Task: estimate the DFT-r2SCAN result for EuAg2Zn2 (I4/mmm).
Answer: lowest optical-branch frequency at the BZ center (negative for an imaginary mode) 78.71 cm-1